First-principles data

At the DFT-r2SCAN level, Li1 N3 Si2 (space group Cmc21) shows a mean energy of the longitudinal polar phonons of 109 meV. According to DFT-r2SCAN, BaIr4S8 (space group C2/m) has a calculated energy gap of 1.13 eV.